| Crystal | Space group | Case | Theory | Remark | Electron effective mass [m_e] |
|---|---|---|---|---|---|
| Cs3RbGe2Cl6Br2 | Amm2 | - | r2SCAN | - | 0.27 |
| Pb8Cd2TeS3Se6 | Pm | - | PBEsol | - | 0.19 |
| NiC4N2H8O4 | C2/m | free-standing 2D crystal, 2-layer-thick film | HSE06 | - | 2.93 |
| MgZn2HgSeTe3 | Pm | - | LDA | - | 0.07 |
| TiSn3O8 | Immm | - | HSE06 | doubtful | 0.43 |
| BiSb3SeTe5 | Cm | - | r2SCAN+D3(BJ) | - | 0.14 |
| RaPbTeO6 | P312 | - | GAM | - | 0.39 |
| CsIBrF | I4/mmm | - | r2SCAN+rVV10 | - | 0.38 |
| CuAgTlAlS4 | I-4 | - | HSE06 | - | 0.19 |
| Cd2Zn6SeSTe6 | Cm | - | PBEsol | - | 0.09 |
| InAsP2Se6 | P21 | - | PBEsol | - | 0.31 |
| Sn2GeSiO8 | Imm2 | - | MS-PBEl | - | 0.26 |
| SbSeCl | P21/m | sheet, 1 layer | r2SCAN+D3(BJ) | doubtful: it relaxed to a cell whose proportions differ from the given one's by over 8% | 0.29 |
| SnBiSbTe4 | P2/m | - | SG4 | - | 0.11 |
| Cs4Pb3GeSb4 | Cm | - | r2SCAN | - | 0.27 |
| Y4Si3GeO14 | P21 | - | LDA | - | 0.59 |